Calculated properties

According to HSE06 on r²SCAN geometries, a Zn atom (bonded to 4 O; 2.93 Å from the defect) at an O vacancy (charge 0; the missing O was bonded to 2 In and 2 Ga; nearest metals In at 1.6 Å, Ga at 2.0 Å, Ga at 2.4 Å, In at 2.6 Å and Zn at 2.9 Å) in amorphous form of InGaZnO4 (remark: such values missed their lab check; a learned potential made the glass) has a ⁶⁷Zn NMR quadrupolar coupling parameter C_Q of 30.7 MHz. At the RPBE on rescaled rev-vdW-DF2 geometries level, Ti_Si in NiSi2(111) (Si-terminated, top-plane site) (Ti relaxes off the site) (remark: the same calculation in rev-vdW-DF2 missed its lab check on pure metals) shows an E_sub (Ti replacing Si, solid Ti and Si as references) of -0.29 eV and a segregation energy E_seg with respect to the same type of site at a depth of 4.6 Å (negative if this site is favoured) of 0.21 eV. According to rev-vdW-DF2, P2 on Al/Co-terminated CoAl(110) (remark: this method missed its lab check) has an energy of formation from PH3(g) and H2(g) of -2.41 eV. According to HSE06 + Boltzmann transport with a constant mean free path, In4NiLa in Cmcm, no. 63 (r2SCAN structure, axes a < c < b) (remark: the same calculation in r2SCAN missed its lab check) has an apparent carrier concentration from the magnitude of the mean Hall coefficient at 295 K of 1.95 ×10²² cm⁻³ and a Hall-effect mobility at 295 K per nm of carrier mean free path of 1.60 cm² V⁻¹ s⁻¹. According to optB86b-vdW, a 5-layer stack of WS2 in AbA BcB AbA BaB CbC stacking (sites lettered from the bottom, anions in capitals) (remark: not checked against measurements) has a van der Waals gap between the facing atomic planes of layers 1 and 2 from the bottom of 3.067 Å, a van der Waals gap between the facing atomic planes of layers 2 and 3 from the bottom of 3.066 Å, a van der Waals gap between the facing atomic planes of layers 3 and 4 from the bottom of 3.074 Å and a van der Waals gap between the facing atomic planes of layers 4 and 5 from the bottom of 3.067 Å. At the r2SCAN meta-GGA level, the Sn_Ga defect in β-gallium oxide (charge +1, on the Ga site with 6 O at 1.94 to 2.07 Å, atom: O with 2 Ga at 1.86 to 1.98 Å and 1 Sn at 2.03 Å, 2.0 Å from the defect) shows a ground-state Bader charge of O of -1.29 e and a Δq_Bader(O) relative to the pristine bulk of 0.01 e. According to rev-vdW-DF2, the band of the scissor of GeH2 bonded to two Si (one mode per cell) at the reacting site before the step Cl* + H* → HCl(g) (with both atoms from the first of two neighbouring top atoms that aren't dimerised (SiH-Cl and GeH-H); each site atom also has an outer H) on otherwise H-covered Si(001)-2×1 (2.4 nm² cell) has an ω_harm of 810 cm⁻¹. At the HSE06 ΔSCF on r²SCAN+rVV10 geometries level, a surface In atom (bonded to 5 O; 1.2 Å below the surface's top heavy atom; one of 3 alike) of fluorinated bixbyite In2O3(111) slab with 3.4 bridge-site F atoms per nm² of surface (remark: its lab check passed, but had no case like this; its calibration, in a metal, may not carry over) shows a binding energy E_b of the indium 3d5/2 level with respect to the vacuum level on a scale anchored to one measured peak of 450.00 eV. At the ωB97X-D3(BJ) level, gaseous GeOF⁻ (singlet, anion of: fluorooxogermanium) shows a Hirshfeld charge q(Ge) of 0.00 e, a Hirshfeld charge q(O) of -0.61 e and a Hirshfeld charge q(F) of -0.39 e. At the B2GP-PLYP-D3(BJ)//ωB97X-D3(BJ) level, the Al⁻ + S channel of DEA to gaseous AlS (remark: not checked against measurements) shows a thermochemical threshold E_th(0 K) of 3.83 eV. At the r²SCAN with HSE06 band edges level, the Ti_i defect in CuAu-I Ga0.5Al0.5As (an ordered alloy, with the pure elements as reservoirs) (remark: a lower state may be missing; not checked against measurements) shows a defect formation energy at mid-gap of 1.33 eV and a lowest-formation-energy charge state at midgap of 1 e. At the ωB97M-V/SMD//B3LYP-D4 with no outer waters level, aqueous [Pt(OH)4]²⁻ (square planar, singlet) shows a HOMO level of -7.567 eV, an ε_LUMO (orbital may be diffuse) of 1.099 eV, a solvation energy ΔE_solv in implicit solvent of -948.4 kJ mol⁻¹ and a dipole moment relative to the centre of mass of 0.08 D. According to r²SCAN + a Boltzmann size-effect model, Hf2Si (dihafnium silicide) in I4/mcm, no. 140 ((001) top surface, current along [100], single crystal with fully diffuse surfaces) (remark: not checked against measurements; its bulk resistivity comes from a calculation that missed its lab check) has a resistivity of a 5 nm wide square wire at 295 K of 101 micro-ohm cm, a resistivity of a 10 nm wide square wire at 295 K of 67.4 micro-ohm cm and a resistivity of a 20 nm wide square wire at 295 K of 50.0 micro-ohm cm. At the rev-vdW-DF2 level, the N2/Rh(211) adsorption system shows a vibrational zero-point energy change accompanying adsorption of 0.05 eV, a total net Bader charge summed over the adsorbate atoms of -0.20 e, a change in work function due to adsorption of one adsorbate per 1.07 nm² of 0.13 eV and a maximum harmonic vibrational wavenumber of the adsorbate of 2144 cm⁻¹. According to RPBE on rescaled r²SCAN geometries, a freestanding (110) thin film (t = 1.98 nm) of CuAl2 (copper dialuminide) in I4/mcm, no. 140 (19 atomic layers, both faces Al-terminated and cut 0.77 Å above the next Cu layer) (remark: not checked against measurements) has an energy per atom relative to the bulk crystal at 0 K (excess atoms referenced to Cu metal) of 0.077 eV per atom and a surface energy per nominal area at 0 K (excess atoms referenced to Cu metal) of 0.81 J m-2. At the r²SCAN+rVV10 level, a C atom (in C2H7AlN; bonded to 3 H and C) of the adsorbed product of the step N-AlEt2* + NH3 → N-AlEt(NH2)* + C2H6 (earlier: AlEt3 monomer binds at N-H and loses Et as C2H6) on β-Si3N4(0001) slab terminated by 6.0 NH2 and 6.0 NH per square nanometer of surface (coverage 0.67 per nm²) (remark: the product may have lower forms) shows a C–H bond length of 1.10 Å, a r(C-C) of 1.53 Å and a height along the surface normal, measured from the adsorbate-free slab's topmost heavy atom of 2.6 Å. At the r²SCAN+rVV10 level, the reaction Hf(py)2* + 4 Cl* → Hf vacancy + HfCl4(py)2(g) (py = pyridine) at a top Hf atom (originally bonded to 4 O and 3 Cl) on Cl-terminated m-HfO2(-111) (9.2 Cl nm⁻²) (1.31 nm² cell) (remark: not checked against measurements; a state may be metastable; crowded by its periodic images; includes the strain of a crowded layer; may include a rearrangement of the surface) shows an etch product desorption energy of 1.88 eV. According to transition-state theory on rev-vdW-DF2//r²SCAN+rVV10, (cyclopentadienyl)trimethoxohafnium adsorbed on a full inhibitor layer of bis(dimethylamino)dimethylsilane (bound by SiMe2(NMe2)2 → SiC4H12N* + C2H6N*; 1.3 per nm²), less one molecule per cell, on bare W(110) (1.48 nm² cell) (remark: not checked against measurements; with estimated vibrations) has an E_a(molecular desorption, 250 °C) in the Arrhenius rate law of 2.45 eV, a decadic logarithm of the molecular desorption rate constant in s⁻¹ at 150 °C of -4.8, a decadic logarithm of the molecular desorption rate constant in s⁻¹ at 250 °C of 0.8 and a decadic logarithm of the molecular desorption rate constant in s⁻¹ at 350 °C of 4.5. At the r²SCAN-D4//ωB97X-D3(BJ) level, the gas-phase dissociative electron attachment e⁻ + CH2NH2 → NH2⁻ + CH2 (parent molecule: aminomethyl radical) (remark: not checked against measurements) shows a thermochemical threshold E_th(0 K) of 3.61 eV. At the harmonic transition-state theory on RPBE//rev-vdW-DF2 level, bond scission in CH2NH* yielding CH2N* + H* on Si-terminated TiSi(210) (axes chosen so that b < c < a) shows a 200 °C forward rate constant, log10(k/s⁻¹) of 5.9, a 300 °C forward rate constant, log10(k/s⁻¹) of 7.2, a 400 °C forward rate constant, log10(k/s⁻¹) of 8.2, a log10(k_rev/s⁻¹) at 300 °C, per site at unit coverages of 3.6 and a log10 γ at 300 °C, γ = reaction probability per gas-surface collision of -4.4. At the HISS level, Cl_O in amorphous In-Ga-Zn-O (In:Ga:Zn = 2:2:1) (at an O site originally bonded to Ga at 1.83 Å, Ga at 1.87 Å, In at 2.19 Å, Fermi level at the conduction band minimum, against ½Cl2 and ½O2) (remark: a learned potential made the glass; not checked against measurements; one site in one model) shows a charged-state formation energy (q = +1) of 3.62 eV and a charged-state formation energy (q = -1) of 3.59 eV. At the ωB97M-V//ωB97X-D3(BJ) level, the gas-phase dissociation Mg(NH2)(OiPr)⁺ → Mg(OiPr) + NH2⁺ (remark: not checked against measurements) shows a D(0 K) of 6.09 eV. According to r²SCAN+rVV10//rev-vdW-DF2, the surface reaction SiClCH2CHCH2(a) → CH2CHCH2(a) + SiCl(a) over Si-terminated IrSi(011) (axes b < a < c) (remark: not checked against measurements) has a surface reaction energy ΔE, each adsorbate in its own cell of 0.30 eV. According to transition-state theory on r²SCAN+rVV10, the reaction Si-C + H2O → Si-OH + H-C of one molecule with one Si-C bond in hydrogenated amorphous silicon-carbon alloy (a-SiC:H) with 42 at.% H (model composition Si40C44H60) (at one 1.86 Å bond picked as typical, with the attacked Si bonded to 1 H and 3 C, and the leaving C to 4 Si at angles of 95°, 104° and 109° to the bond) (remark: not checked against measurements; the glass is a bond-switching model; may be several orders of magnitude too high; no tunnelling or back reaction) has an intrinsic rate constant at 25 °C with the molecule in place at the bond (log10 of the value in s⁻¹) of -30.8 and a log10 of the number of reactions per bond per second at 25 °C when equilibrated with the gas at 1 bar of -34.2. According to a collision-limit estimate on ωB97M-V//PBE0-D3(BJ), the gas-phase reaction GaMe2Et → GaMe2 + Et (remark: not checked against measurements) has a log10 of the upper limit to the high-pressure-limit rate constant (s⁻¹) at 200 °C of -13.3, a log10 of the upper limit to the high-pressure-limit rate constant (s⁻¹) at 300 °C of -7.6 and a log10 of the upper limit to the high-pressure-limit rate constant (s⁻¹) at 400 °C of -3.6. According to HSE06 ΔSCF on r²SCAN+rVV10 geometries, an N atom (in H3N2Ru; bonded to H, N and Ru; accepting an H bond from O) of the adsorbed product of the step O-Ru(C5H5)* + N2H4 → O-Ru(NHNH2)* + CpH (earlier: RuCp2 binds at O-H and loses Cp as CpH) on α-cristobalite SiO2(101) surface with 4.9 single silanol groups per nm² (coverage 0.61 per nm²) (remark: not checked against measurements; the product may have lower forms) has a chemical shift ΔE_b of the nitrogen 1s binding energy relative to nitrogen bonded to 2 hydrogen atoms and to nitrogen in N2H4 vapour of -0.63 eV. At the TASK level, hcp calcium in P63/mmc, no. 194 (remark: not checked against measurements) shows a resistivity–mean free path product for transport along a, constant-λ approximation of 13.7 ×10⁻¹⁶ Ω m², a product of bulk resistivity and electron mean free path for current along c, with constant mean free path of 14.0 ×10⁻¹⁶ Ω m² and an orientation-averaged ρ₀λ figure of merit in the constant-mean-free-path approximation of 13.8 ×10⁻¹⁶ Ω m². At the PBEsol on r²SCAN geometries level, an extra Ru atom in amorphous Hf2Si2O5N2 (charge +4, Fermi level at mid-gap, mean over cells' lowest sites) (remark: not checked against measurements; a learned potential made the glass) shows a solution energy relative to bulk Ru of 5.50 eV and an insertion energy relative to an isolated Ru atom of -2.27 eV. At the r²SCAN+rVV10 level, HfF4 adsorbed on TiN(111) with a full monolayer of O at the next N lattice sites and 1/3 ML H bonded to the O (coverage 1.08 per nm², intact) (remark: an idealized termination) shows a shortest bond from adsorbate Hf to surface O of 2.22 Å, a closest H···F hydrogen-bonding contact, surface O-H as donor of 1.60 Å and a largest Δr(Hf–F) upon adsorption of 0.049 Å. At the a collision-limit estimate on r²SCAN-D4//PBE0-D3(BJ) level, the gas-phase reaction CoCl2(CO) → CoCl2 + CO (remark: not checked against measurements; a ground state's spin is unsure) shows a log10 of the upper limit to the high-pressure-limit rate constant (s⁻¹) at 200 °C of 9.2, a log10 of the upper limit to the high-pressure-limit rate constant (s⁻¹) at 300 °C of 10.4 and a log10 of the upper limit to the high-pressure-limit rate constant (s⁻¹) at 400 °C of 11.2. According to ωB97M-V/SMD//B3LYP-D4 with no outer waters, aqueous [Si(C2O4)2(OH)(H2O)]⁻ (octahedral, singlet, ligand bound by 4 carboxyl O; ligand, in any protonation state: oxalate) has a HOMO level of -10.388 eV, an ε_LUMO (orbital may be diffuse) of 0.553 eV, a solvation energy ΔE_solv in implicit solvent of -280.8 kJ mol⁻¹ and a dipole moment relative to the centre of mass of 12.45 D. At the DFT-LDA level, wurtzite AlN co-doped with Zn (4.17% of cation sites) and Hf (4.17% of cation sites) (stress-free, one quasi-random Al44Zn2Hf2N48 cell) (remark: the same calculation in HSE06 missed its lab check) shows a calculated band gap (counting any defect levels) of 3.7 eV.